{"formula": "zinc-blende gallium(III) arsenide", "case": "ε_[111] = -1.5%, uniaxial", "experimental value": "unstrained GaAs (zincblende, F-43m): band gap 1.4 eV", "xc": "GW (G0W0@PBE)", "computed electronic band gap [eV]": 0.5}
{"formula": "ordered PbHf₀.₅Ti₀.₅O₃", "sg": "Pmm2", "xc": "GGA-PBE", "mean atomic volume [Å³ per atom]": 14}
{"formula": "ordered Ga₀.₅Al₀.₅P", "sg": "R3m", "case": "(0001) plane strained biaxially by +4.5%", "xc": "GFN1-xTB (tight binding)", "ΔE vs. the undeformed cell [meV/atom]": 38.03, "avg. in-plane stress (+ = tension) [GPa]": 5.696}
{"formula": "Li2Hf2O5", "sg": "P4/mmm", "xc": "DFT-LDA", "conduction-band effective mass [mₑ]": 0.52}